Q: What does HISS give for near-interface V_O in a HfO2/SiO2/Si(001) heterostructure (4.5 Å into the amorphous HfO2 from interface 2, the first interface of SiO2 with HfO2, at a site bonded to 3 Hf) (remark: one site in one model; one charge is only metastable; the glass itself may hold the carrier; a nearby site is lower; a lower state of another sort isn't counted; not converged with the cell's size; a lower structure may be missing; the same calculation in HSE06 missed its lab check)?
A: The ε(+2/+1) − E_VBM, Si is 1.87 eV.

Q: What does r2SCAN meta-GGA give for an O vacancy near the SiO2/Si(001) interface (model 3) (5.6 Å into the amorphous SiO2 from interface 1, at a site bonded to 2 Si) (remark: one site in one model; one charge is only metastable; the same calculation in HSE06 missed its lab check)?
A: The ε(+2/0) − E_VBM, Si is -1.09 eV.

Task: estimate the TASK result for a Si dangling bond (backed by two Si and one O) with P in place of the Si near the interface of HfO2 on Si(001) (0.5 Å into the Si from interface 1, the upper (001) face of Si against HfO2) (remark: one site in one model; a metastable level in HSE06; the same calculation in HSE06 missed its lab check).
Answer: ε(0/-1) − E_VBM, Si 0.80 eV and ε(-1/-2) − E_VBM, Si 0.52 eV

Q: What does r2SCAN meta-GGA give for H interstitial near the Si4O5N2–Si(001) interface (0.9 Å into the Si from interface 2, bonded to 1 N at charge +1, bonded to 1 Si at charge -1) (remark: one site in one model; a metastable level in HSE06; its depth differs with its charge; the same calculation in HSE06 missed its lab check)?
A: The ε(0/-1) − E_VBM, Si is 0.51 eV.

Q: What does HISS give for H interstitial near the Si3N4–Si(001) interface (0.5 Å into the Si from interface 1, bonded to 1 N at charge +1, bonded to 1 Si at charge -1) (remark: one site in one model; its depth differs with its charge; the same calculation in HSE06 missed its lab check)?
A: The ε(+1/-1) − E_VBM, Si is 1.13 eV.